* Co3Rh (#221): BLYP density of states within about 0.2 eV of the Fermi level 1.417 states/eV per atom, mean Fermi velocity 3.043 10⁵ m/s, spin polarisation near the Fermi level -39.29 %, largest spin moment on one atom 1.593 μB
* ZrYN2 (#123): PET-OMat-S (machine-learned potential) (remark: without LO-TO splitting) highest zone-center phonon 508 cm⁻¹
* ZnCd7Se5Te3 (#156), Te_{Se}^0 center (site 3 of 5), 48-site supercell, all Δμ = 0 relative to the elemental phases: PBEsol formation energy 0.4 eV
* B6N3P2As (#156), N_{P}^0 center (site 2 of 2), 48 atoms/cell: v2-sregTM density of states within about 0.4 eV of the Fermi level 0.041 states/eV per atom
* Sn2Ge3SeTe4 (#160), (11-20) surface, 4.3 Å thick film: PBEsol surface energy 0.3 J/m²
* Al2GaInScN5 (#20): HSE06 density 4.785 g/cm³, mean distance to the nearest neighbour 1.972 Å, lattice constant a 4.585 Å, lattice constant b 23.36 Å, lattice constant c 4.582 Å, mean distance from In to its 4 nearest neighbours 2.136 Å
* W3TaMo2Al2 (Pmm2): r²SCAN mean distance from Ta to its 14 nearest neighbours 2.903 Å
* MgSc3Ni2 (P4/mmm), (110) surface, 8.9 Å film: r²SCAN work function 3.4 eV
* Sr3BaPo4 (#221): PBEsol calculated band gap 1.4 eV
* Fe5As (#65): BEEF-vdW magnetic moment 1.7 μB per atom
* InAu4Sr2Si3 (#115): r²SCAN density of states within about 0.4 eV of the Fermi level 0.367 states/eV per atom
* ZrCr2S4 (#12): PET-OMat-S (machine-learned potential) formation energy -1.0 eV per atom
* GaRbSbH (#156), (11-20) surface, 4.4 Å thick film: N12 (remark: doubtful: it includes the strain energy of another functional's geometry) surface energy 0.3 J/m²
* Bi2HgCaBa (#36), (010) surface, 9.3 Å thick film: HISS+SOC calculated smallest direct gap 0.188 eV
* AlPd5Pt2 (#55), V_{Pt}^0 center, 32 atoms/cell: rVV10 density of states within about 0.4 eV of the Fermi level 1.033 states/eV per atom
* La26As13Te11Br2 (P1), far pair: PET-MAD-S 1.6 (machine-learned potential) interaction energy of the pair (negative for attraction) 0.011 eV
* FeMg2O4 (#141): HSE06 density of states within about 0.4 eV of the Fermi level 0.254 states/eV per atom, spin polarisation near the Fermi level 100 %, largest spin moment on one atom 3.598 μB
* TaTi (#129): LDA (remark: doubtful: it includes the strain energy of another functional's geometry) formation energy 0.1 eV per atom
* Ga2In3P2As3 (#8), Ge_{P} center (next to 2 Ga and 2 In), 1-in-6 replacement: PBEsol substitution energy 1.2 eV
* CuAgZnSnS4 (I-4): r²SCAN bulk modulus 70 GPa
* PdMnO4 (#14), Mn_{Pd}^0 center, 36 atoms/cell: LC-ωPBE net spin moment of the cell 3 μB, largest spin moment on one atom 2.868 μB
* Pt3PdLu4Si4 (#5): PET-MAD-S 1.6 (machine-learned potential) shear modulus (Hill average) 35.43 GPa, Young's modulus (Hill average) 96.57 GPa, highest zone-centre vibration of the computed cell 369.3 cm⁻¹, energy of mixing from LuPtSi and LuPdSi in the I41md structure -0.200 meV/atom, Poisson's ratio (Hill average) 0.363, longitudinal speed of sound in a polycrystal 3.870 km/s
* eta-AuSn4 (Ccce), (100) surface, 13.1 Å film: PBEsol surface energy 0.7 J/m²
* NiNbSi2 (#129), (100) surface, 7.1 Å thick film: HSE06 (remark: doubtful) work function 4.6 eV